## α-Al2O3 in R-3c, F on O's site next to Zn on Al's site, charge -1, spin 1/2, about C1 symmetry, nucleus: Al with 5 O at 1.81 to 2.02 Å and 1 F at 2.10 Å, 2.84 Å from the atom with the most spin
r2SCAN on HSE06 geometries results
remark: this charge is never the stable one
²⁷Al quadrupolar coupling constant: -5.80 MHz
Voronoi atomic spin population ρ: 0.032 electrons

## hafnium oxide in #29, pair made of Hf-site Zr and Hf-site Zr, charge -1, spin 1/2, about C1 symmetry, nucleus: O with 1 Hf at 2.03 Å and 2 Zr at 2.08 to 2.12 Å, 2.12 Å from the atom with the most spin
HSE06 results
remark: the electron may be partly the host's own
isotropic hyperfine interaction with the oxygen-17 nucleus: 4.65 MHz
¹⁷O anisotropic HFCC A$_{aniso}$ (A∥ = A$_{iso}$ + 2A_aniso): -1.63 MHz
¹⁷O quadrupolar coupling constant C$_{Q}$: 1.40 MHz
EFG asymmetry parameter η: 0.20
Voronoi atomic spin population ρ: 0.034 electrons
integrated s spin density inside the atomic PAW sphere: -0.001 electrons

## hydroxylated wurtzite ZnO(10$\bar{1}$0) with 3.0 on-top OH, 3.0 μ-OH and 3.0 H$_{2}$O per square nanometre, S atom (in C2H5S; bonded to C, and to Zn of the surface; accepting 2 H bonds from O) of reacted EtSH (split into C2H5S (on Zn) and H2O (with OH from the slab, with no bond to the surface)), coverage 0.75 per nm²
r2SCAN+rVV10 results
remark: other products may be lower
d(S–C): 1.83 Å
S(adsorbate)-Zn(surface) bond distance: 2.28 Å
shortest H···acceptor distance among hydrogen bonds accepted from O: 2.18 Å
height above the topmost non-hydrogen atom of the adsorbate-free surface: 0.7 Å

## interstitial F near the interface of HfO2/SiO2 on Si(001) (model 2), 0.2 Å into the amorphous SiO2 from interface 3, the second interface of SiO2 with HfO2, bonded to 1 Hf at charge -1, Fermi level at the VBM of Si, against F2 molecules
HISS results
remark: one site in one model; not checked against measurements
formation energy (q = -1): -2.81 eV

## zinc blende gallium arsenide, pair made of a vacancy on the Ga sublattice and As-site S, charge 0, spin 1, about Cs symmetry, nucleus: As with 4 Ga at 2.45 to 2.47 Å, 4.07 Å from the atom with the most spin, mean of 2 alike
DD-PBE0 on HSE06 geometries results
remark: the ground state is unsure; the isotropic part lacks core polarization
⁷⁵As isotropic hyperfine coupling constant a$_{iso}$: 5.44 MHz
b(⁷⁵As) (anisotropic hf term, A∥ = a + 2b): 8.09 MHz

## Si(111), with one H on each top Si atom, etch step (*Si)SiI3 + HF(g) → *SiH + SiI3F(g) (HF breaking the last Si-Si back bond), 1.15 nm² cell
r2SCAN+rVV10 results
ZPE correction to the activation energy from the adsorbed state: -0.13 eV
ZPE correction to E$_{TS}$ (referenced to the separated reactants): -0.09 eV
vibrational zero-point correction to ΔE$_{ads}$ of the unreacted molecule: 0.04 eV
vibrational zero-point energy of the separated products relative to that of the separated reactants: 0.02 eV

## Ir(C$_{2}$H$_{4}$)$_{2}$(acac)* on Ir(111) with 5.6 pre-adsorbed CO* per nm², 1.61 nm² cell, acac: acetylacetonate
r2SCAN+rVV10//rev-vdW-DF2 results
remark: the same calculation in rev-vdW-DF2 missed its lab check on clean surfaces
ΔE$_{ads}$ (negative for stable adsorption): -2.25 eV

## bare θ-TaN(0001), ending in Ta, ordered monolayer of the phosphonic acid C18H39O3P (R-PO(OH)2 → RPO3H* + ½ H2, R = octadecyl), 3.84 molecules per nm², 2 per cell
rev-vdW-DF2 results
remark: this kind of calculation missed its lab check; such changes were mostly too negative; a head's P has sunk onto the metal, so it's no plain phosphonate; a packing that reacted further is lower, so the layer may not last; a proton has passed between the heads, so the equation gives their average form
work function change upon coating: -2.15 eV

## 2H-aluminum nitride, Al-site Cd, charge +1, spin 1, about C1 symmetry, nucleus: N with 3 Al at 1.89 to 1.92 Å and 1 Cd at 2.20 Å, with the most spin, mean of 2 alike
PBEsol on HSE06 geometries results
isotropic ¹⁴N hfcc: 4.37 MHz
axial part b of the ¹⁴N hyperfine interaction (A∥ = a$_{iso}$ + 2b): 8.59 MHz
¹⁴N quadrupole coupling constant e²qQ/h: 3.61 MHz
Voronoi atomic spin population ρ: 0.389 electrons

## 2H-MoSe2 in P63/mmc, interstitial K, with the pure elements as reservoirs
r2SCAN+rVV10 with HSE06 band edges results
remark: a lower state may be missing; not converged with the cell's size; not checked against measurements
formation energy ΔE$_{f}$ with the Fermi level at the center of the bandgap: 0.89 eV
lowest-formation-energy charge state at midgap: 1 e

## titanium disilicide in #70, vacancy-mediated migration of Co, starting from Co on Si's site and a vacancy of Si, whose lowest pair has Co moved to Ti's site, axes a < b < c, rich limits set by the pure elements or spontaneous vacancies, ignoring other compounds
r2SCAN results
remark: this method missed its lab check; an upper bound; diffusion in real samples may be far faster
Q with thermal equilibrium vacancies (Ti-rich limit): 2.13 eV
Q with thermal equilibrium vacancies (Si-rich limit): 2.92 eV

## amorphous mixed oxide of indium, gallium and zinc in the atomic proportions 5:1:3, O atom (bonded to 3 In; 3.91 Å from the defect) at interstitial H (charge +1; as a hydroxyl; nearest metals Ga at 2.3 Å, In at 2.5 Å, Ga at 2.8 Å, In at 2.9 Å and Zn at 3.0 Å)
LAK on r2SCAN geometries results
remark: such values missed their lab check; a learned potential made the glass; includes a lasting rearrangement of the glass
¹⁷O quadrupole coupling constant (C_Q): 4.88 MHz

## amorphous mixed oxide of indium, gallium and zinc in the atomic proportions 3:2:1, O atom (bonded to 2 In and 1 Ga; 2.89 Å from the defect) at an O vacancy holding one H (charge -1; as H on metal; the missing O was bonded to 2 In and 1 Ga; nearest metals Ga at 1.9 Å, In at 2.3 Å, In at 2.3 Å, In at 3.3 Å and In at 3.5 Å)
HSE06 on r2SCAN geometries results
remark: such values missed their lab check; a learned potential made the glass; it may ionize in a larger cell; metals trap two of the electrons, and in HSE06 such forms are almost never as stable as charge +1
¹⁷O quadrupole coupling constant (C_Q): 5.23 MHz

## reaction Ni(acac)2* → Ni(acac)* + acac* on Ni/Si-terminated NiSi(111) precovered with 2.6 Si per nm², 1.54 nm² cell, acac: acetylacetonate
harmonic transition-state theory on optB88-vdW//rev-vdW-DF2 results
remark: the same calculation in rev-vdW-DF2 missed its lab check on clean surfaces' barriers; DFT didn't follow the whole path; may be too fast, as any rise to the separated fragments isn't counted
log10 of the forward rate coefficient in s⁻¹ at 200 °C: 11.9
log10 of the forward rate coefficient in s⁻¹ at 300 °C: 12.0
log10 of the forward rate coefficient in s⁻¹ at 400 °C: 12.1
log10 of the reactive sticking probability at 300 °C: 0.0

## gaseous Cr(OAc)3⁺, triplet, cation of: tris(acetato)chromium
ωB97X-D3(BJ) results
net Hirshfeld charge on the Cr atom: 0.80 e
least positive Hirshfeld charge on one acetato ligand: 0.05 e
most positive Hirshfeld charge on one acetato ligand: 0.07 e
Hirshfeld spin population on the Cr atom: 2.03
lowest Hirshfeld spin population on one acetato ligand: -0.04
highest Hirshfeld spin population on one acetato ligand: 0.04

## HfZrO4 in Pc, Al on Hf's site next to W on Hf's site, polar orthorhombic phase, Hf and Zr in alternate (001) planes, charge -1, spin 1, about C1 symmetry, nucleus: O with 1 W at 2.09 Å, 2 Zr at 2.14 to 2.29 Å and 1 Hf at 2.25 Å, 2.09 Å from the atom with the most spin
HSE06 results
smallest-magnitude principal value of the ¹⁷O hyperfine tensor: 0.68 MHz
¹⁷O A-tensor eigenvalue of intermediate magnitude: -1.98 MHz
¹⁷O HFC principal value A$_{ii}$ (greatest in magnitude): 5.39 MHz
core spin-polarisation contribution to A$_{iso}$(¹⁷O): 1.41 MHz

## IGZO in #10, pair made of a vacancy on the Ga sublattice and In-site W, with its cations ordered, on the In site with 6 O neighbours at a mean 2.19 Å, net spin 0 μB at charge 0 and 1 μB at charge -1, in a metastable form at charge 0
HSE06 results
remark: the same atoms are lower as another defect; from an extrapolated curve; such barriers missed their lab check, and real ones can be far lower
E$_{b}$ (Marcus), electron capture, q = 0: 0.21 eV
non-radiative hole-capture barrier by Marcus theory, starting from charge state -1: 0.68 eV

## 4H-silicon carbide, pair made of Si-site Mg and Si-site B, 4H polytype, charge +1, spin 1, on the quasi-cubic site of Si and the quasi-cubic site of Si, about C1 symmetry, nucleus: B with 4 C at 1.62 to 1.82 Å, part of the defect, 3.62 Å from the atom with the most spin
DD-PBE0 on HSE06 geometries results
isotropic ¹¹B hyperfine coupling constant: -0.58 MHz
A$_{dip}$(¹¹B) (A∥ = A$_{iso}$ + 2A_dip): 0.12 MHz
nuclear quadrupole coupling constant of ¹¹B: 2.04 MHz
Voronoi atomic spin population ρ: 0.000 electrons

## the reaction Mo(CH3C(O)CHC(CH2)O)(acac)* → Mo(acac)* + CH3C(O)CHC(CH2)O* on Mo(111), acac: acetylacetonate
rev-vdW-DF2 results
remark: close to its periodic image, so may depend on the cell's size; the barrier may be far too high, as the path may not begin at the reactant's lowest pose
length of the breaking Mo-O bond in the transition state: 2.48 Å
magnitude of the imaginary frequency at the transition state in the rigid-slab approximation: 59 cm⁻¹
net Bader charge of the adsorbate at the transition state: -2.46 e
zero-point energy contribution to the forward activation barrier: 0.00 eV

## gas-phase ligand exchange Ir(acac)3 + BH3 → IrH(acac)2 + BH2OC(CH3)(CHC(CH3)(O)), acac: acetylacetonate
ωB97X-D3(BJ) results
ΔS of reaction at 1 bar and 298 K: 47.2 J/(mol K)
zero-point vibrational energy contribution to the heat of reaction: 11.6 kJ mol⁻¹

## zinc telluride in #216, pair made of Te-site P and Zn-site Al, in its lowest form at each charge
HSE06 results
remark: not checked against measurements
Ω$_{rel}$ at q = 0: -19.2 Å³
slope of the defect formation energy versus biaxial strain in the (001) plane (tensile positive) for charge state 0: 53 meV/%
rate of change of the formation energy with uniaxial-stress tensile strain along [110], q = 0, lowest value over orientations: 24 meV/%
rate of change of the formation energy with uniaxial-stress tensile strain along [110], q = 0, highest value over orientations: 28 meV/%

## amorphous oxide of Ga and Zn in the atomic ratio 1:2, O atom (bonded to 4 Zn; 3.28 Å from the defect) at an O vacancy holding one H (charge +1; as H on metal; the missing O was bonded to 1 Ga and 2 Zn; nearest metals Ga at 1.8 Å, Zn at 1.9 Å, Zn at 2.4 Å, Zn at 3.3 Å and Zn at 3.4 Å)
HSE06 on r2SCAN geometries results
remark: such values missed their lab check; a learned potential made the glass
¹⁷O quadrupole coupling constant (C_Q): 2.63 MHz

## amorphous oxide of In and Zn in the atomic ratio 1:5, Zn atom (bonded to 4 O at 1.99 to 2.09 Å) (the lower in coupling of 2 such), defect-free, quenched sample 6
HSE06 on r2SCAN geometries results
remark: such values missed their lab check; a learned potential made the glass
⁶⁷Zn NMR quadrupolar coupling parameter C_Q: -20.4 MHz

## rhenium in #194, vacancy-mediated migration of La, on Re's site, paired with a vacancy of Re
RPBE on r2SCAN geometries results
remark: not checked against measurements
E$_{m}$ (3D): 2.49 eV
highest saddle-point energy for solute jumps, relative to the most stable solute–vacancy pair: 2.49 eV